1. C2/m β-Ga₂O₃ as a free-standing (100) film of 6 cation layers, Miller indices referred to a 12.2 × 3.0 × 5.8 Å cell, 2×1 surface cell, 4 HF adsorbed per 35 Å² cell on each surface: r2SCAN+rVV10 (remark: not checked against measurements) σ_surf along the 6.08 Å cell vector (tension-positive convention) -0.69 N/m, in-plane surface stress normal to the 6.08 Å lattice vector (positive = tensile) 0.24 N/m, absolute value of the shear surface stress τxy with x parallel to the 6.08 Å lattice vector 0.00 N/m